First-principles data

When the reaction O-Co(iPr-amd)* + NH3 → O-Co(NH2)* + HiPr-amd (co-reactant's ligand exchange; following O-H* + Co(iPr-amd)2 → O-Co(iPr-amd)* + HiPr-amd; the grafted Co is bonded to one O and one OH of the surface; iPr-amd = N,N'-diisopropylacetamidinato) on low-cristobalite SiO$_{2}$(101) with 4.9 single silanol groups per square nanometre (surface supercell of 1.63 nm²) is calculated with ωB97M-V//r2SCAN+rVV10 (remark: not checked against measurements; the reference surface isn't in its lowest form; the reference surface relaxed to a lower form), the ΔE$_{ads}$ before reaction (negative if bound) is -0.93 eV, the reaction energy after desorption of the gaseous product, relative to the separated reactants is 1.25 eV, the E(separated products, best site found) − E(separated reactants) is 0.96 eV, the reaction energy from separated reactants to adsorbed products, before desorption is -0.49 eV and the energy needed to release the adsorbed product into the gas phase is 1.74 eV.